When tetragonal H2KNa (space group P4/mmm) (applied [110]–[001] shear of +1.5%) is calculated with BLYP+D3(BJ), the lowest zone-center optical phonon frequency (negative if imaginary) is 80.89 cm-1.